Calculated properties

1. C12H11Fe2NO8S2 in P-1: r2SCAN+rVV10 hull distance 276 meV per atom, energy of cohesion 4.95 eV atom⁻¹, crystallographic density Dx 1.89 g/cm³